Computed values

formula & system & functional & remark & result \\
\hline
amorphous InGaZnO4 of low density (5.53 g/cm³) & O atom (bonded to 1 In and 2 Zn; 3.50 Å from the defect) at an O vacancy holding one H (charge -1; as H on metal; the missing O was bonded to 1 Ga and 3 Zn; nearest metals Zn at 2.0 Å, Ga at 2.2 Å, Zn at 2.5 Å, Zn at 2.5 Å and Zn at 2.7 Å) & HSE06 on r2SCAN geometries & such values missed their lab check; a learned potential made the glass; it may ionize in a larger cell; metals trap two of the electrons, and in HSE06 such forms are almost never as stable as charge +1; the sign means little, as η is near 1 & NQCC C_Q for ¹⁷O 4.76 MHz \\
Si(100)-(2×1) with two Cl per dimer, one on each dimer atom & PCl3 adsorbed, supercell area 1.18 nm², p_gas = 10 Pa & transition-state theory on r2SCAN+rVV10 & not checked against measurements & lg θ_eq for molecular adsorption at 250 °C, with no reactions considered -9.8 \\